Simulation summary

Within MEAM (force field), cubic AlN (F-43m, cubic) (+1.6% equibiaxial strain in (110)) is found to have a strain energy of 5.789 meV per atom and an average in-plane stress (σxx + σyy)/2 (tensile > 0) of 5.612 GPa. A 2D form of Sn3Se4S2 (in-plane uniaxial ε = +1%, ⊥ shortest lattice translation) was studied in PET-OMat-S (machine-learned potential), where its strain energy equals 0.751 meV per atom and its in-plane uniaxial stress (+ tensile, − compressive) equals 0.543 N/m.